V_O defect in amorphous InGaZnO4 generated with a cooling rate of 3 K/ps, 168-atom sample no. 4
functional: HSE06 + transition-state theory with r²SCAN prefactors
remark: a learned potential made the glass; not checked against measurements
Ea(D) of the defect (q = +2, 100–400 °C): 2.19 eV
log10 of the pre-exponential factor of the diffusion coefficient in cm²/s, q = +2, from 100 to 400 °C: 0.3

amorphous SiO2 with 4.1 OH per nm², reaction O-H* + SiH3(NSi2H6) → O-SiH3* + disilazane (first ligand exchange), 1.45 nm² cell
functional: rev-vdW-DF2//r²SCAN+rVV10
remark: not checked against measurements; one patch of a glass that a learned potential made
precursor-state adsorption energy before reaction (negative = bound): -0.65 eV
energy change on going from the separated reactants to the separated products: -0.45 eV
reaction energy from separated reactants to separated products, best site found: -0.57 eV
energy change from separated reactants to products still adsorbed on the surface: -0.95 eV
energy needed to release the adsorbed product into the gas phase: 0.49 eV

amorphous HfO2 with 6.7 OH per nm², reaction O-Hf(NMe2)3* + H2O → O-Hf(NMe2)2(OH)* + HNMe2 (co-reactant's ligand exchange; following O-H* + Hf(NMe2)4 → O-Hf(NMe2)3* + HNMe2; the grafted Hf is bonded to one O and one OH of the surface), 1.19 nm² cell
functional: HSE06-D3(BJ)//r²SCAN+rVV10
remark: r2SCAN+rVV10 missed its lab check on barriers; a barrierless path may exist; one patch of a glass that a learned potential made; the barrier may be largely the molecule's release from another site
transition-state energy relative to the adsorbed state: 0.24 eV
transition state energy with respect to the isolated reactants: -0.54 eV
activation energy of the reverse reaction starting from the adsorbed products: 0.80 eV
maximum uphill energy along the full pathway through desorption, from any state to any later one: 0.54 eV

(2×2)-O/Ru(0001) (0.25 ML, hcp hollow), C atom (in C2H5; bonded to 2 H and C, and to 2 Ru of the surface) of the adsorbed product of the step ZnEt2 → ZnEt* + Et*, coverage 0.99 per nm²
functional: r²SCAN ΔSCF on r²SCAN+rVV10 geometries
remark: its lab check passed, but had no case like this; the product may have lower forms
Fermi-referenced C 1s XPS binding energy calibrated to a single measured peak: 283.78 eV

bond scission of adsorbed CH2CH2OH that gives CH2CHOH* and H* on molybdenum (110)
functional: r²SCAN+rVV10//rev-vdW-DF2
remark: not checked against measurements
reaction energy relative to isolated adsorbed species, without coadsorbate interactions: -0.53 eV

clean (0001) face of Al2O3 in the alpha phase, N atom (in C8H24N4Ta; bonded to 2 C and Ta; one of 2 alike) of reacted Ta(NMe2)5 (split into C8H24N4Ta (on Al and O) and C2H6N (on Al)), coverage 0.73 per nm²
functional: HSE06 ΔSCF on r²SCAN+rVV10 geometries
remark: its lab check passed, but had no case like this; other products may be lower
N 1s XPS peak position on a binding-energy scale zeroed at the adsorbate-free surface's vacuum level and calibrated with one measured line: 403.93 eV

diamond cubic elemental silicon in Fd-3m, tin-indium pair (Sn_Si–In_Si), charge 0, spin 1/2, about C3v symmetry, nucleus: Si with 4 Si at 2.35 to 2.36 Å, 3.76 Å from the atom with the most spin, mean of 3 alike
functional: HSE06
remark: the isotropic part lacks core polarization
²⁹Si isotropic hyperfine coupling constant: -10.8 MHz
²⁹Si anisotropic HFCC A_aniso (A∥ = A_iso + 2A_aniso): -4.32 MHz

tetragonal WSi2 (tungsten silicide) in I4/mmm, self-supporting film (orientation (110), thickness 0.68 nm), 3 atomic layers, 300 K, current along [1-1-1]
functional: PBEsol + non-self-consistent spin-orbit coupling on rescaled r²SCAN geometries
remark: not checked against measurements
G_ball/W (ΔEF = -0.2 eV): 8.36 G₀/nm
G_ball/W (ΔEF = -0.1 eV): 8.14 G₀/nm
G_ball/W (ΔEF = +0.1 eV): 4.55 G₀/nm
G_ball/W (ΔEF = +0.2 eV): 3.53 G₀/nm

pristine RuAl (110) facet, surface Al atom (bonded to 6 Ru and 3 Al, and to F of the adsorbate; level with the adsorbate-free surface's top heavy atom) beside reacted ClF3 (split into Cl (on Al and Ru), F (on Al and Ru) and 2 × F (on Al)), coverage 1.00 per nm²
functional: PBEsol ΔSCF on r²SCAN+rVV10 geometries
remark: its lab check passed, but had no case like this; other products may be lower
ΔEB(Al 2p3/2) relative to the substrate line: 0.64 eV